Simulation summary

single Ru adatom at a densely packed step edge of Mo(110) by transition-state theory on RPBE with r2SCAN+rVV10's prefactor (remark: the same calculation in r2SCAN+rVV10 missed its lab check on barriers) => per-path rate constant for adatom hopping on the terrace at 25 °C 0.47 s⁻¹, per-path rate constant for adatom hopping on the terrace at 100 °C 160 s⁻¹, per-path rate constant for adatom hopping on the terrace at 250 °C 130000 s⁻¹, per-path rate constant for adatom hopping on the terrace at 400 °C 5.1e+06 s⁻¹